At the HSE06 hybrid DFT level, an O vacancy with added H near the interface of SiO2 on Si(001) (5.3 Å into the amorphous SiO2 from interface 1) (remark: one site in one model; this method missed its lab check) shows a +1/0 trap level above the silicon valence band edge of 0.99 eV.